Simulation summary

Mg(BF4)Br (P4_2/ncm) was studied in DFT (r2SCAN), where its energy of formation equals -2.94 eV per atom.
Within PBEsol against the same structure, WTe2 (R-3m) (compare: structure) is found to have an energy in PBEsol above the lower structure in its try's report of 25 meV per atom.
Within r2SCAN+rVV10, AgMgN (Fddd) is found to have a net moment of 0.00 μB per atom.
Li2Mn2O5 (P-1) was studied in r2SCAN+U, where its density equals 4.12 g/cm³.